Computed values

crystal, case, method, remark, quadrupole coupling C_Q of ⁷¹Ga [MHz]
a-In-Ga-O (cation ratio In:Ga = 1:5), "Ga atom (bonded to 4 O at 1.82 to 1.88 Å) (the lower in coupling of 2 such), sample 5, generated by quenching, no defect introduced", LAK on r²SCAN geometries, such values missed their lab check; a learned potential made the glass, 14.5
a-Ga-Zn-O (cation ratio Ga:Zn = 2:1), "Ga atom (bonded to 4 O; 3.35 Å from the defect) at interstitial H (charge +1; as a hydroxyl; nearest metals Ga at 2.5 Å, Ga at 2.6 Å, Ga at 2.7 Å, Zn at 2.9 Å and Ga at 2.9 Å)", LAK on r²SCAN geometries, such values missed their lab check; a learned potential made the glass; includes a lasting rearrangement of the glass, 18.8